DFT results

We ran DFT (PBEsol) on a supported W_2 cluster on the θ-TaN(0001) surface with a complete NH layer in the next N positions (remark: an idealized termination; the same calculation in r2SCAN+rVV10 missed its lab check; reactions weren't searched for, so a lower one may exist) and found that its energy of a form that breaks surface bonds, relative to the lowest intact form is -4.91 eV.